Calculated properties

We ran r2SCAN+rVV10 on Ge1 K3 Te3 (C2/c) and found that its EFG tensor eigenvalue V_zz for Ge is -3.29 ×10²¹ V/m², its (V_xx − V_yy)/V_zz at the Ge site is 0.40, its magnitude of C_Q(Ge) is 15.6 MHz and its highest nuclear quadrupole resonance frequency of germanium is 2.56 MHz.

We ran r2SCAN on CuPSe (Pnma) and found that its EFG tensor eigenvalue V_zz for Cu is 2.05 ×10²¹ V/m², its (V_xx − V_yy)/V_zz at the Cu site is 0.64, its magnitude of C_Q(Cu) is 10.9 MHz, its highest nuclear quadrupole resonance frequency of copper is 5.81 MHz, its EFG tensor eigenvalue V_zz for P is -9.04 ×10²¹ V/m² and its (V_xx − V_yy)/V_zz at the P site is 0.01.

We ran r2SCAN+rVV10 on O2 Se1 (P4₂/mbc) and found that its rigidity modulus is 14.6 GPa, its Young modulus is 38.0 GPa, its Poisson's ratio ν is 0.30, its mass density is 4.24 g/cc, its B is 28.6 GPa and its universal elastic anisotropy index is 4.0. Experimentally, it has a density of 4.161 g/cm³ (downeyite, X-ray).

When Ba₃Pd₉Sn₂ intermetallic (Immm) is calculated with r2SCAN, the absorptive part of the interband relative permittivity at 0.5 eV is 54, the absorptive part of the interband relative permittivity at 0.75 eV is 44, the absorptive part of the interband relative permittivity at 1 eV is 24, the absorptive part of the interband relative permittivity at 1.25 eV is 22, the absorptive part of the interband relative permittivity at 1.5 eV is 20 and the absorptive part of the interband relative permittivity at 2 eV is 14.

When Cs2AmNb2O7 (Cmcm) is calculated with r2SCAN, the ΔH_f is -2.8 eV/atom.

We ran r2SCAN on the barium gold germanide BaAuGe (P2₁3) and found that its plasma energy ħω_p is 1.37 eV, its RMS Fermi velocity is 2.73 ×10⁵ m/s and its figure of merit ρ_0λ is 77.6 ×10⁻¹⁶ Ω m².

When the scandium vanadium boride Sc₂VB₆ (P6/mmm) is calculated with r2SCAN, the reflectance at a wavelength of 450 nm is 44 %, the reflectance at a wavelength of 550 nm is 48 %, the reflectance at a wavelength of 633 nm is 49 % and the reflectance at a wavelength of 650 nm is 49 %.

We ran r2SCAN on Rb4P2Se6·4H2O (Pnnm) and found that its convex hull distance ΔE_hull is 5 meV atom⁻¹, its cohesive energy (E_coh) is 3.30 eV/atom and its mass density is 3.39 g/cc.

We ran r2SCAN on Ba₂PtIn₃ intermetallic (Cm) and found that its rigidity modulus is 15.6 GPa, its Young modulus is 41.2 GPa, its Poisson's ratio ν is 0.32, its mass density is 7.34 g/cc, its B is 33.9 GPa and its universal elastic anisotropy index is 2.8.

We ran r2SCAN on the calcium protactinium fluoride CaPa₂F₁₁ (Ibam) and found that its computed E_gap with SO coupling is 0.00 eV.

We ran r2SCAN on CmO2 (Fm-3m) and found that its B_0 is 166 GPa.

When Sr₂Ir₂In₃ intermetallic (C2/m) is calculated with r2SCAN, the volume per atom is 24 Å3/atom.

When LaAuAl₄ intermetallic (Cmcm) is calculated with r2SCAN, the per-atom electron population of the occupied Al(3p) states is 2.1 and the mean energy of the filled aluminum 3p states measured from the Fermi level is -3.53 eV.

When the potassium magnesium hafnium sulfide K₂MgHfS₄ (P2/m) is calculated with r2SCAN shifted to the HSE06 gap, the computed absorption threshold measured from the band-gap energy is 0.06 eV, the optical absorption edge at 10 μm⁻¹ (direct transitions only) is 3.64 eV, the direct absorption coefficient at 589 nm is 0.00 per μm and the limiting efficiency of a 0.5-micrometre-thick solar cell based on the direct absorption spectrum is 12.3 %.

We ran r2SCAN+rVV10 on PtC10N2H8Cl4 (P-1) and found that its effective hole mass 7° away from the [011̄] direction is 28 m0.

When the barium cobalt fluoride Ba₂CoF₆ (Cmce) is calculated with r2SCAN+U, the absolute difference between majority- and minority-spin VBM energies is 0.59 eV and the conduction band edge splitting ΔE_c between spin channels is 1.05 eV.

We ran r2SCAN on MgNi₂In intermetallic (P6₃/mmc) and found that its avg. Bader charge (Mg) is 1.57 e, its avg. Bader charge (Ni) is -0.82 e and its avg. Bader charge (In) is 0.08 e.

We ran r2SCAN+rVV10 on Br8 K1 Sb1 Sr2 (P2/m) and found that its effective mass of holes at 5° to the ab-plane normal is 0.82 m0, its hole mass 5° off the a-axis is 1.8 m0 and its m_h* along b is 9.8 m0.

When Si1 Te3 V1 (P1̄) is calculated with r2SCAN+rVV10, the d_NN(Si–Si) is 2.28 Å, the d_NN(Si–Te) is 2.50 Å and the d_NN(V–Te) is 2.75 Å.

When the cesium lithium tungsten oxide CsLiWO₄ (Cc) is calculated with r2SCAN, the EFG tensor eigenvalue V_zz for Cs is 2.20 ×10²¹ V/m², the (V_xx − V_yy)/V_zz at the Cs site is 0.05, the magnitude of C_Q(Cs) is 0.182 MHz, the highest nuclear quadrupole resonance frequency of cesium is 0.039 MHz, the EFG tensor eigenvalue V_zz for Li is -0.02 ×10²¹ V/m² and the (V_xx − V_yy)/V_zz at the Li site is 0.24.

We ran r2SCAN+U on Rb₂Cu(SO₄)₂·6H₂O (P2₁/c) and found that its magnitude of C_Q(Cu) is 117 MHz, its highest nuclear quadrupole resonance frequency of copper is 62.1 MHz, its EFG tensor eigenvalue V_zz for S is -0.84 ×10²¹ V/m², its (V_xx − V_yy)/V_zz at the S site is 0.63, its magnitude of C_Q(S) is 1.40 MHz and its highest nuclear quadrupole resonance frequency of sulfur is 0.747 MHz.

We ran r2SCAN on the strontium yttrium hafnium oxide Sr₂YHfO₆ (P2₁/c) and found that its computed E_gap with SO coupling is 0.00 eV.

We ran r2SCAN on La₂ScAl₃ intermetallic (R3̄m) and found that its plasma energy ħω_p is 2.66 eV, its RMS Fermi velocity is 3.91 ×10⁵ m/s, its figure of merit ρ_0λ is 28.5 ×10⁻¹⁶ Ω m², its lowest free-carrier plasma energy is 2.18 eV, its ħω_p (max) is 2.87 eV and its product of bulk resistivity and mean free path (ρ_0λ) along the optimal axis is 25.0 ×10⁻¹⁶ Ω m².

We ran r2SCAN+U on Mo2 O13 P3 (C2/c) and found that its magnetic moment at the Mo site is 0.27 μ_B.

When V₃Rh₆Ga intermetallic (P2₁/m) is calculated with r2SCAN, the D(E_F) is 0.54 per eV per atom.

We ran r2SCAN on Cd1 O6 Se2 Sr1 (P2₁/c) and found that its rate of change of the band gap with pressure is -23.9 meV/GPa, its computed hydrostatic deformation potential of the gap (dE_g/dlnV) is 0.80 eV, its computed volume deformation potential of the minimum direct band gap is 0.42 eV and its B is 33.4 GPa.

We ran r2SCAN on BaAu₂In₂ intermetallic (C2/m) and found that its magnitude of C_Q(In) is 61.8 MHz and its highest nuclear quadrupole resonance frequency of indium is 10.2 MHz.

We ran r2SCAN+U on the manganese niobium oxide MnNb₄O₁₂ (P1) and found that its highest spin moment in any atom-centred sphere is 2.54 μ_B.

We ran r2SCAN on As1 Hf4 P2 Sb1 (P6̄m2) and found that its per-atom electron population of the occupied Hf(5d) states is 3.2, its mean energy of the filled hafnium 5d states measured from the Fermi level is -3.34 eV, its per-atom electron population of the occupied Sb(5s) states is 1.5, its mean energy of the filled antimony 5s states measured from the Fermi level is -10.07 eV, its per-atom electron population of the occupied Sb(5p) states is 3.6 and its mean energy of the filled antimony 5p states measured from the Fermi level is -3.27 eV.

We ran r2SCAN on the iron germanide Fe₂Ge₃ (P4̄c2) and found that its valence-band effective DOS at room temperature is 1.7e+20 per cm³, its spacing between the uppermost valence band and the next one of like spin is 0.00 eV and its splitting between the highest spin-up and highest spin-down valence states is 0.02 eV.

When I1 K1 O6 Ti1 (P312) is calculated with r2SCAN shifted to the HSE06 gap, the long-wavelength limit of the optical refractive index n_∞ is 1.84, the ε_inf is 3.40, the n at 589 nm is 1.89, the birefringence in the long-wavelength limit is 0.143, the optical anisotropy Δn (589 nm) is 0.162 and the constringence is 27.

We ran r2SCAN+rVV10 on I1 Ra2 Sb1 (R3̄m) and found that its EFG tensor eigenvalue V_zz for I is -3.86 ×10²¹ V/m², its (V_xx − V_yy)/V_zz at the I site is 0.00, its magnitude of C_Q(I) is 64.3 MHz and its highest nuclear quadrupole resonance frequency of iodine is 19.3 MHz.